crystal  symmetry  system  method  remark  result
Mg4Au4AlGa3  P-43m  -  PET-OMAD-S (machine-learned potential)  -  G_H 21.88 GPa; E_VRH 59.65 GPa; maximum zone-centre phonon frequency ω_max of the modelled cell 275.8 cm^-1; mixing energy relative to MgAuGa and MgAuAl in the F-43m structure -0.295 meV/atom; VRH Poisson's ratio 0.363; longitudinal acoustic velocity (polycrystalline average) 3.595 km/s
Ni5PdCu2  I4/mmm  -  DFT (LDA)  -  average DOS within approximately ±0.2 eV of the Fermi level 1.309 states/eV per atom; spin polarisation in the vicinity of the Fermi level -45.34 %; maximum local spin moment 0.535 μ_B
palladium diselenide  Pnnm  -  SCAN  -  average DOS within approximately ±0.2 eV of the Fermi level 0.530 states/eV per atom
B3 zinc(II) oxide  -  -0.8% strain applied along the [110] axis  optB86b-vdW  -  E_strain 0.268 meV/atom; uniaxial stress (+ tensile, − compressive) -0.860 GPa
Ca3SSe2  P-3m1  -  PET-OMat-S+D3(BJ) (machine-learned potential)  -  wavenumber of the lowest-lying optical phonon at the Brillouin zone centre (negative if imaginary) 100.9 cm^-1; average κ_L at 300 K 8.840 W m⁻¹ K⁻¹; lattice thermal conductivity κ_⊥ (normal to c) at 300 K 9.255 W m⁻¹ K⁻¹; c-axis lattice thermal conductivity at 300 K 8.011 W m⁻¹ K⁻¹; lattice thermal conductivity (κ_xx + κ_yy + κ_zz)/3 at 300 K with one isotope per element 9.334 W m⁻¹ K⁻¹
Cu2SnSb  R-3m  -  MACE-MPA-0 (machine-learned potential)  -  heat of formation 0.17 eV per atom
InMoO4F  C2/m  +1.5% strain applied along the [001] axis  HSE06+BSE  doubtful: the k-points may have missed a band edge, or a crossing of bands  binding energy E_bind of the lowest momentum-direct exciton 2.215 eV
LaScPt2  Amm2  -  DFT-r2SCAN  -  average DOS within approximately ±0.2 eV of the Fermi level 0.662 states/eV per atom; avg. Fermi velocity v_F 4.024 10⁵ m/s
hafnium germanate  I41/a  (001) in-plane biaxial strain of +2.4%  LMBJ  -  calculated E_g (direct) 6.064 eV
BaYF5  P4/mmm  (001) in-plane biaxial strain of -1.5%  SevenNet-l3i5 (machine-learned potential)  -  E_strain 4.035 meV/atom; half-trace of the in-plane stress tensor (compression negative) -3.003 GPa
Mg4SSe3  Pm-3m  -  DFT-PBEsol  -  static dielectric constant ε_0 19.4
GdGaAl3  I4mm  -  DFT-HSE06  -  calculated band gap 0.00 eV
CuAsSe  P-3m1  -  DFT-HSE06  -  average DOS within approximately ±0.2 eV of the Fermi level 0.222 states/eV per atom
Ta6O  C2/m  pressurized to 20 GPa  r2SCAN+SOC  -  calculated band gap 0.00 eV
Cs4Cu3Ag  Pmm2  (001) in-plane biaxial strain of +2%  r2SCAN+D3(BJ)-ATM  doubtful  E_strain 1.991 meV/atom
Li2CdGeSe2Te2  Fmm2  (010) in-plane biaxial strain of +2%  PET-OMat-S+D3(BJ) (machine-learned potential)  -  wavenumber of the lowest-lying optical phonon at the Brillouin zone centre (negative if imaginary) 37.49 cm^-1